Within r²SCAN, AuSnBi (P-43m, No. 215) (with the lattice vectors of AgSnBi) is found to have an average distance from each atom to its closest neighbor of 2.922 Å and an Au-site bond length averaged over the 8 nearest neighbours of 2.993 Å.
Ta3SnSi (Cmmm, No. 65) (with the lattice vectors of Zr3SnSi) was studied in PBEsol, where its average distance from each atom to its closest neighbor equals 2.727 Å and its d_avg (Ta site to first-shell neighbours) equals 3.062 Å.
Within PBEsol, CoSn4 (P4/nbm) (+1% biaxial strain in the (001) plane, other dimensions held) is found to have an average distance from each atom to its closest neighbor of 2.684 Å, a shortest Co–neighbor distance in the first coordination shell of 2.684 Å and a maximum first-shell bond length around cobalt of 2.684 Å.
anatase (TiO2) (shear strain of +2.25% between the [001] and [100] directions) was studied in HSE06, where its average distance from each atom to its closest neighbor equals 1.928 Å, its shortest Ti–neighbor distance in the first coordination shell equals 1.927 Å and its maximum first-shell bond length around titanium equals 1.980 Å.
Within PBEsol, Cs4CdZnSn2 (C2/m, No. 12) (with the lattice vectors of Rb4CdZnSn2) is found to have an average distance from each atom to its closest neighbor of 3.211 Å and a Cs-site bond length averaged over the 15 nearest neighbours of 4.087 Å.
Within r²SCAN, Ti3ZrC4 (Cmmm) (on the lattice of Ti3VC4) is found to have an average distance from each atom to its closest neighbor of 2.114 Å and a Zr-site bond length averaged over the 6 nearest neighbours of 2.195 Å.
Within r²SCAN, GeMg4O5 (I4/mmm, No. 139) (with the lattice vectors of CdMg4O5) is found to have an average distance from each atom to its closest neighbor of 2.081 Å and a Ge-site bond length averaged over the 6 nearest neighbours of 2.236 Å.
NbNi7 (Fm-3m) was studied in PBEsol, where its average distance from each atom to its closest neighbor equals 2.510 Å, its length of lattice vector a equals 7.100 Å and its Ni-site bond length averaged over the 12 nearest neighbours equals 2.510 Å.
Within r²SCAN, Ta3VCo2 (Fmm2, No. 42) (uniaxial strain ∥ [001]: +1.5%, transverse dimensions constant) is found to have an average distance from each atom to its closest neighbor of 2.529 Å, a shortest Co–neighbor distance in the first coordination shell of 2.452 Å and a maximum first-shell bond length around cobalt of 2.595 Å.
Within HSE06, Y2ZnSnO6 (C2/m, No. 12) (with the lattice vectors of Y2ZnPtO6) is found to have an average distance from each atom to its closest neighbor of 2.051 Å and a Sn-site bond length averaged over the 6 nearest neighbours of 2.029 Å.
Ti5Al4 (P6_3/mcm, No. 193) (with the lattice vectors of Zr5Al4) was studied in r²SCAN, where its average distance from each atom to its closest neighbor equals 2.832 Å and its d_avg (Ti site to first-shell neighbours) equals 3.107 Å.
InGaAlP3 (P3m1, No. 156) (with the lattice vectors of InGaAlAs3) was studied in r²SCAN, where its average distance from each atom to its closest neighbor equals 2.472 Å and its P-site bond length averaged over the 4 nearest neighbours equals 2.522 Å.
MgAl2O4 spinel (Fd-3m) (-1.5% biaxial strain in the (110) plane, other dimensions held) was studied in HSE06, where its average distance from each atom to its closest neighbor equals 1.898 Å, its shortest Al–neighbor distance in the first coordination shell equals 1.894 Å and its maximum first-shell bond length around aluminum equals 1.904 Å.
Within r²SCAN, Sn4S3Te (Amm2) (+1.6% biaxial strain in the (100) plane, other dimensions held) is found to have an average distance from each atom to its closest neighbor of 2.787 Å, a shortest S–neighbor distance in the first coordination shell of 2.715 Å and a maximum first-shell bond length around sulfur of 3.411 Å.
Cu2Al9 (P2_1/c, No. 14) (shear strain of +4.5% between the [010] and [100] directions) was studied in r²SCAN, where its average distance from each atom to its closest neighbor equals 2.486 Å, its shortest Al–neighbor distance in the first coordination shell equals 2.438 Å and its maximum first-shell bond length around aluminum equals 3.193 Å.
Within HSE06, Zn6S3Se2Te (R3m, No. 160) (shear strain of +3% between the [0001] and [1-100] directions) is found to have an average distance from each atom to its closest neighbor of 2.399 Å, a shortest Zn–neighbor distance in the first coordination shell of 2.333 Å and a maximum first-shell bond length around zinc of 2.656 Å.
Cs2GaH4F (P4/mmm, No. 123) (with the lattice vectors of Cs2AlH4F) was studied in HSE06, where its average distance from each atom to its closest neighbor equals 2.095 Å and its Ga-site bond length averaged over the 6 nearest neighbours equals 1.816 Å.
Within PBEsol, FeRh2Ge (I4/mmm) (spins 120° spiral) is found to have an average distance from each atom to its closest neighbor of 2.598 Å.
Within r²SCAN, Nb3Se (Pm-3n, No. 223) (with the lattice vectors of Nb3Te) is found to have an average distance from each atom to its closest neighbor of 2.712 Å and a Se-site bond length averaged over the 12 nearest neighbours of 2.946 Å.
TiZrS2Se2 (C2/m, No. 12) (with the lattice vectors of HfZrS2Se2) was studied in r2SCAN+D3(BJ), where its average distance from each atom to its closest neighbor equals 2.534 Å and its Ti-site bond length averaged over the 6 nearest neighbours equals 2.520 Å.
Within r²SCAN, ZrTi3Si3Ge (Pm, No. 6) (shear strain of +3.6% between the [100] and [010] directions) is found to have an average distance from each atom to its closest neighbor of 2.507 Å, a shortest Si–neighbor distance in the first coordination shell of 2.373 Å and a maximum first-shell bond length around silicon of 2.918 Å.
A-type La2O3 (uniaxial strain ∥ [11-20]: +2%, transverse dimensions constant) was studied in PBEsol, where its average distance from each atom to its closest neighbor equals 2.430 Å, its shortest La–neighbor distance in the first coordination shell equals 2.366 Å and its maximum first-shell bond length around lanthanum equals 2.735 Å.
In4AlAsSb4 (R3m, No. 160) (ε_biax = -1.5% in the (0001) plane, all other strains zero) was studied in r²SCAN, where its average distance from each atom to its closest neighbor equals 2.694 Å, its shortest As–neighbor distance in the first coordination shell equals 2.449 Å and its maximum first-shell bond length around arsenic equals 2.696 Å.
Ru2AlB2 (Cmmm) (on the lattice of Fe2AlB2) was studied in PBEsol, where its average distance from each atom to its closest neighbor equals 2.013 Å and its Ru-site bond length averaged over the 6 nearest neighbours equals 2.192 Å.